Calculated properties

We ran transition-state theory on optB88-vdW//r2SCAN+rVV10 (no better than guessing on published processes) on the initial uptake of (benzene)(1,3-cyclohexadiene)ruthenium with no inhibitor on pair of bare Mo(110) and, as its reference, amorphous SiO$_2$ with 4.1 OH/nm² (precursor at 10 Pa) (remark: r2SCAN+rVV10 missed its lab check on sticking probabilities; first steps on ideal surfaces, not a film's selectivity; one patch of a glass that a learned potential made; the limits are for a further step that takes 1 s or no time; the slab has a lower form; this approach missed its lab check on selectivity; uptake on Mo(110) may be too high; uptake on SiO2 may be too low) and found that its lower limit of log10 r$_{uptake}$(Mo(110)) − log10 r$_{uptake}$(SiO$_2$) at 150 °C is 0.0, its lower limit of log10 r$_{uptake}$(Mo(110)) − log10 r$_{uptake}$(SiO$_2$) at 250 °C is 0.6, its lower limit of log10 r$_{uptake}$(Mo(110)) − log10 r$_{uptake}$(SiO$_2$) at 350 °C is 1.3, its upper limit of log10 of the uptake rate on Mo(110) over that on SiO$_2$ at 150 °C is 1.1, its upper limit of log10 of the uptake rate on Mo(110) over that on SiO$_2$ at 250 °C is 4.5 and its upper limit of log10 of the uptake rate on Mo(110) over that on SiO$_2$ at 350 °C is 6.9.